{"compound": "Fe1 Mn1 Nb4 Ta4", "space_group": "No. 65", "method": "PET-OMat-S (machine-learned potential)", "speed of sound (shear waves, polycrystal) [km s⁻¹]": 1.924, "θ_D from elastic constants [K]": 253.5}